Simulation summary

Compound, Case, Method, Remark, Lower-bound value of the transition structure's imaginary frequency [1/cm]
hydroxylated α-quartz SiO2(0001) (9.7 geminal silanols/nm²), "etch step (*O)2SiF2 + HBr(g) → (*O)SiBrF2 + *OH (HBr breaking the Si-O back bond), cell area 1.44 nm²", r²SCAN+rVV10, so low a frequency is only rough, 48
(111) surface of silicon with every outermost atom terminated by a single hydrogen atom, "etch step (*Si)SiI3 + HF(g) + H2O(g) → *SiH + H2O(g) + SiI3F(g) (HF breaking the last Si-Si back bond, with H2O as the proton's relay), cell area 1.15 nm²", r²SCAN+rVV10, the saddle covers only part of the step; so low a frequency is only rough, 106